Simulation summary

We ran r2SCAN+rVV10 on Zn8SeS7 (Pm) and found that its magnetic moment is 0.00 μB/atom. When CsOs16Si14Sb2 (Pmn21) is calculated with r²SCAN, the magnetic moment is 0.00 μB/atom.